Computed values

W2MoS6 in Cm, sheet, 3 layers thick by rev-vdW-DF2 (remark: doubtful) => valence band maximum below the vacuum level 5.54 eV
PtCu2 in I4/mmm, (100) surface plane, t_film = 6.9 Å by DFT-LDA => density of states within about 0.2 eV of the Fermi energy 0.506 states/eV per atom
cubic vanadium carbide, (001) surface plane, t_film = 8.3 Å by DFT (PBE) => surface energy γ 1.19 J m-2 [lab value: VC (Fm-3m): mean surface energy = 1.35 J/m²]
tungsten mononitride (WN) in P63mc, (10-10) surface plane, t_film = 5.0 Å by AM05 (remark: doubtful: it includes the strain energy of another functional's geometry) => surface energy γ 1.43 J m-2
gallium(II) sulfide (GaS), sheet by PBE+D3 => theoretical width of the largest electronic gap close to EF 2.476 eV, theoretical E_LUMO − E_HOMO 2.476 eV
TaMo5 in Cmmm, (010) surface plane, t_film = 6.7 Å by DFT (PBE) => mean NN distance 2.712 Å, film thickness t from the outermost nuclear positions 4.488 Å, minimum distance between any two atoms 2.672 Å
CoNiSi4 in P4/mmm, (101) surface plane, t_film = 12.3 Å by DFT (PBEsol) => surface energy γ 1.56 J m-2
cadmium chloride (CdCl2) in R-3m, sheet, 5 layers thick by PBE+D3(BJ) => CBM depth below vacuum 4.38 eV
FeCoNi2B4 in Pm, Mn substituting for Fe, 1 in 4 by DFT-LDA => lattice constant a 3.864 Å, b lattice parameter 2.980 Å, unit-cell edge length c 5.216 Å, ⟨d⟩ from the doped site to its 7 NNs 2.069 Å, relative variation of the volume per atom 0.174 %
GaAlN2 in P3m1, neutral N vacancy (next to 1 Al and 3 Ga), 36-atom cell by AM05 (remark: doubtful: the moment doesn't fit the electron count, so bands are partly filled on this k-mesh) => total spin magnetic moment of the cell 0.526 μ_B, maximum local spin moment 0.080 μ_B
Y2AlSi2 in Immm, (100) surface plane, t_film = 8.1 Å by DFT (r2SCAN) (remark: doubtful) => density of states within about 0.2 eV of the Fermi energy 0.557 states/eV per atom
La2TeI2 in R-3m, sheet, 2 layers thick by r²SCAN+D3(BJ) => theoretical VBM–CBM gap 0.00 eV
Ga3AlO6 in Cm, substitutional zinc on the gallium site (site 2 of 3), with 16.7% zinc by DFT (PBE) => total spin magnetic moment of the cell 1 μ_B, maximum local spin moment 0.098 μ_B
rocksalt cadmium sulphide in Fm-3m, (110) surface plane, t_film = 5.7 Å by PET-MAD-S 1.6 (machine-learned potential) => surface energy γ 0.90 J m-2
Sn3SiC4 in P-43m by DFT (PBEsol) => hole conductivity effective mass (directional harmonic mean) 0.500 mₑ, Hill shear modulus 101.9 GPa, E_Hill 250.5 GPa, ω_max(Γ) of the simulation cell 691.4 cm⁻¹, E_mix (ref. SiC and SnC, both F-43m) 61.16 meV/atom, Poisson's ratio (Voigt–Reuss–Hill average) 0.229
Al2PSb in R3m, (11-20) surface plane, t_film = 16.6 Å by PBE0@PBE => valence band maximum below the vacuum level 5.43 eV